Q: What does r²SCAN+rVV10 give for the reaction BH2* → BH* + H* (decomposition of an adsorbed fragment; the group's H moves to a surface Si atom that is three or more bonds from its site, and its B atom bonds to a surface Si atom that is two bonds from its site) at the two atoms of one dimer (Si-BH2 and Si-H) on otherwise clean Si(001)-2×1 under −3.0% in-plane strain (2.22 nm² cell) (remark: a state with two lone dangling bonds may have a lower, spin-polarized form; the surface rearranged as it relaxed)?
A: The zero-point correction to the reaction energy is 0.00 eV.

Q: What does r²SCAN+rVV10 give for the etch step *AlF3 + HF(g) → *AlF3-F + H (on 1 O) (HF splitting its H-F bond) on fluorinated α-Al2O3(0001), with 15.3 bridging F per nm² (1.37 nm² cell) (remark: a surface atom is also pulled from its site; the reacting atom has left the lattice)?
A: The zero-point correction to the reaction energy (from the separated reactants to the product) is 0.12 eV.

Task: estimate the r²SCAN+rVV10 result for the reaction BH3(g) + H* → BH2* + H2(g) (exchange with a surface group; the two bonds swap partners) at a surface Si atom on H-terminated Si(001)-(2×1) with one subsurface Ge atom directly below the reaction site (2.36 nm² cell) (remark: other bonds change too).
Answer: zero-point correction to the reaction energy (from the separated reactants to the separated products) -0.09 eV